DFT results

* Zr₃MoC₄ (No. 12), +3% uniaxial strain parallel to [001]: MACE-MPA-0 (machine-learned potential) strain energy E_s 13.67 meV atom⁻¹, σ (uniaxial, tension positive) 11.56 GPa
* Ti3VO8 (Cm), +1% biaxial strain in the (001) plane, other dimensions held: MACE-MPA-0 (machine-learned potential) strain energy E_s 2.395 meV atom⁻¹, direction-averaged in-plane stress σ_ip (positive for tension) 3.221 GPa
* ordered Zr₀.₅Ti₀.₅O₂ (No. 119), under uniaxial strain of +3% in the [001] direction, other dimensions fixed: rigid-ion Morse (force field) strain energy E_s 8.527 meV atom⁻¹, σ (uniaxial, tension positive) 6.903 GPa
* ordered Ge₀.₅Si₂.₅N₄ (No. 6), (001) in-plane biaxial strain of +1.5%, no out-of-plane cell relaxation: PET-OMAD-S (machine-learned potential) strain energy E_s 7.781 meV atom⁻¹, direction-averaged in-plane stress σ_ip (positive for tension) 7.490 GPa
* kesterite Cu₂ZnSnSe₄, (001) in-plane biaxial strain of +2.4%, no out-of-plane cell relaxation: PBE+D3(BJ) strain energy E_s 11.38 meV atom⁻¹, direction-averaged in-plane stress σ_ip (positive for tension) 2.928 GPa
* zincblende InSb, +2.4% uniaxial strain parallel to [111]: DFT (r2SCAN) strain energy E_s 4.295 meV atom⁻¹, σ (uniaxial, tension positive) 1.661 GPa
* NbW₃CrN₅ (No. 156), -0.5% biaxial strain parallel to (0001): PET-OMat-S (machine-learned potential) strain energy E_s 0.914 meV atom⁻¹, direction-averaged in-plane stress σ_ip (positive for tension) -2.886 GPa
* rock-salt AgBr (Fm-3m), +1% biaxial strain in the (111) plane, other dimensions held: PET-MAD-S 1.6+D3(BJ) (machine-learned potential) strain energy E_s 1.500 meV atom⁻¹, direction-averaged in-plane stress σ_ip (positive for tension) 0.953 GPa